DFT results

| Compound | Case | Theory | Remark | Result |
|---|---|---|---|---|
| amorphous HfO2 with 6.7 OH per nm² | HfCl4 adsorbed on a full inhibitor layer of 1,2-ethanedithiol (bound by ethanedithiol + OH* → C2H5S2* + H2O; 3.3 per nm²), 1.19 nm² cell | transition-state theory on ωB97M-V//r2SCAN+rVV10 | not checked against measurements; one patch of a glass that a learned potential made; with estimated vibrations | kB T² d ln k_des/dT for molecular desorption at 250 °C 1.25 eV; log10 of the rate constant for non-dissociative desorption in s⁻¹ at 150 °C 3.3; log10 of the rate constant for non-dissociative desorption in s⁻¹ at 250 °C 6.2; log10 of the rate constant for non-dissociative desorption in s⁻¹ at 350 °C 8.1 |
| bare Ru(0001) | reaction [C2H5S]* + Ru(tmm)(CO)3 → [C2H5S]Ru(tmm)(CO)2* + CO (Ru(tmm)(CO)3 = tricarbonyl(trimethylenemethane)ruthenium) at a full inhibitor layer of diethyl sulfide (bound by Et2S → C2H5S* + C2H5*; 2.5 per nm²), 1.57 nm² cell | r2SCAN+rVV10 | an unconfirmed saddle | reacting Ru–S bond distance at the saddle point 3.14 Å; reacting Ru–C bond distance at the saddle point 2.50 Å |
| α-cristobalite SiO2(101) with 4.9 NH2 per nm² | reaction Mo(CO)6 → Mo(CO)5* + CO, 1.63 nm² cell | r2SCAN+rVV10 | this method missed its lab check on barriers; the slab has a lower form; the surface is metastable, as it has a lower form | surface reaction barrier starting from the adsorbed state 1.11 eV; transition-state energy relative to the separated reactants 0.59 eV |
| bare TiN(100) | reaction [C4H7O2]* + Mo(CO)6 → [C4H7O2]Mo(CO)5* + CO at a full inhibitor layer of butanoic acid (bound by nPrCOOH → C4H7O2* + ½ H2; 5.6 per nm²), 1.78 nm² cell, gas at 10 Pa | transition-state theory on r2SCAN+rVV10 | not checked against measurements; from a constrained structure, not a true saddle; with estimated vibrations | log k (base 10, k in s⁻¹) for the surface reaction from the adsorbed state at 250 °C -46.3 |
| bare W(110) | reaction [C5H14NSi]* + HfCl4 → Cl* + [C5H14NSi]HfCl3* at a full inhibitor layer of (dimethylamino)trimethylsilane (bound by SiMe3(NMe2) → SiC5H14N* + ½ H2; 2.0 per nm²), 1.48 nm² cell, gas at 10 Pa | transition-state theory on r2SCAN+rVV10 | not checked against measurements; from a constrained structure, not a true saddle; the top may be a constrained point on the way into the layer; with estimated vibrations | log10(A / s⁻¹) for the reaction from the adsorbed state at 250 °C 11.6 |
| clean Cu(111) | tricarbonyl(trimethylenemethane)ruthenium adsorbed on a full inhibitor layer of butyl(dimethylamino)dimethylsilane (bound by SiMe2(nBu)(NMe2) → SiC8H20N* + ½ H2; 1.3 per nm²), 1.48 nm² supercell | transition-state theory on r2SCAN+rVV10 | not checked against measurements; with estimated vibrations | kB T² d ln k_des/dT for molecular desorption at 250 °C 0.61 eV; log10 of the desorption prefactor of the molecularly adsorbed species in s⁻¹ at 250 °C 17.6; log10 of the rate constant for non-dissociative desorption in s⁻¹ at 150 °C 10.3; log10 of the rate constant for non-dissociative desorption in s⁻¹ at 250 °C 11.7; log10 of the rate constant for non-dissociative desorption in s⁻¹ at 350 °C 12.6 |